Simulation summary

compound	space group	method	cell volume per atom [Å^3/atom]
Ba2SrC6F5	P63/mmc	r²SCAN	13.2